Calculated properties

crystal & case & functional & remark & result \\
\hline
HfO₂ doped with 6.25% W (cation-site basis) in the polar orthorhombic Pca2_1 phase, with 3.12% cation vacancies (cation-site basis) as charge compensation & zero stress, single Hf₂₉W₂O₆₄ SQS cell, homogeneous polarization switching with polar and spacer layers interchanged & LDA & not checked against measurements & ferroelectric switching barrier 123.3 meV per formula unit; energy of the polarization-reversed state with respect to the starting state, for a fixed dopant arrangement 6.7 meV per formula unit; spontaneous polarization Ps (half the switched charge along c) 59.2 μC/cm² \\
polar orthorhombic (Pca21) HfO2 with Ce on 12.5% of the cation sites, with the dopants filling adjacent cation planes in turn, normal to the polar phase's a axis & stress-free, Hf28Ce4O64 cell, lowest unconstrained path found for polarization reversal in 32 formula units & r²SCAN & not checked against measurements & ferroelectric switching barrier 59.7 meV per formula unit \\
polar orthorhombic (Pca21) Hf₀.₅Zr₀.₅O₂ with Ge on 6.25% of the cation sites & film orientation (111), biaxial strain +2%, one Hf₁₅Zr₁₅Ge₂O₆₄ SQS, switching path: uniform, via Pbcm, oxygen through the cation planes & PBEsol & not checked against measurements & ferroelectric switching barrier 191.3 meV per formula unit; energy of the polarization-reversed state with respect to the starting state, for a fixed dopant arrangement 7.6 meV per formula unit; spontaneous polarization Ps (half the switched charge along c) 81.7 μC/cm² \\
polar orthorhombic (Pca21) ZrO₂ with Sr on 3.12% of the cation sites and compensating vacancies on 1.56% of the O sites & (001) epitaxial film, -2% biaxial strain, alloy modeled by one Zr₃₁SrO₆₃ SQS, polarization reversal of 32 formula units along the lowest path found without constraints & PBEsol & not checked against measurements; the path passes a structure below both polar states & ferroelectric switching barrier 24.4 meV per formula unit \\